Calculated properties

compound  space group  method  formation energy [eV per atom]
Mg2GeSiN4  I-4  DFT-r2SCAN  -1.02
In6PtGe2O9  Fm-3m  r²SCAN+rVV10  -1.67
Ga4Y  Imma  DFT-r2SCAN  -0.43
CuBiO2  P2_1/m  HSE06+D3  -0.83
VFeMg30O32  P4/mmm  r²SCAN+U  -2.96
Ba2MgCoV2F14  C2/c  r²SCAN+U  -3.48
Fe4MnGe3  Pm  DFT-r2SCAN  -0.01
Ir3Se8  R-3  optB86b-vdW  -0.30
GaCo2U  P2_1/m  DFT-r2SCAN  -0.23
Bi3ScS6  P21/m  DFT-HSE06  -0.76
LaIrGe3  I4mm  DFT-r2SCAN  -0.77
CdCu2SiSe3S  Cm  DFT-r2SCAN  -0.51